Task: estimate the HSE06 result for Al on Si's site next to B on C's site in 3C-SiC (F-43m) (in its lowest form at each charge) (remark: not checked against measurements).
Answer: transition level above the valence band top at a hydrostatic volume change of -1.5% (0/-1) 1.039 eV, transition level above the valence band top at a hydrostatic volume change of +1.5% (0/-1) 1.033 eV, transition level above the valence band top at -2% biaxial strain in the (001) plane in the most favourable orientation (0/-1) 1.004 eV, transition level above the valence band top at +2% biaxial strain in the (001) plane in the most favourable orientation (0/-1) 0.905 eV, transition level above the valence band top at -1% strain under uniaxial stress along [110] in the most favourable orientation (0/-1) 0.997 eV and transition level above the valence band top at +1% strain under uniaxial stress along [110] in the most favourable orientation (0/-1) 1.011 eV

Q: What does r2SCAN give for an In atom (neighbours O at 2.08, 2.08, 2.10, 2.18 and 2.34 Å; nearest metal Zn at 3.13 Å; 4.15 Å from the defect) at an O vacancy holding one H (charge 0; as H on metal; the missing O was bonded to 2 In and 2 Zn; nearest metals Zn at 1.8 Å, In at 2.1 Å, Zn at 2.5 Å, In at 2.5 Å and Zn at 3.7 Å) in amorphous indium gallium zinc oxide with an atomic ratio of In:Ga:Zn = 3:1:1 (remark: a learned potential made the glass; it may ionize in a larger cell; this form is never the stable one in HSE06)?
A: The net s spin on the atom (in its PAW sphere) is 0.004 electrons, the net p spin on the atom (in its PAW sphere) is 0.001 electrons and the net d spin on the atom (in its PAW sphere) is 0.000 electrons.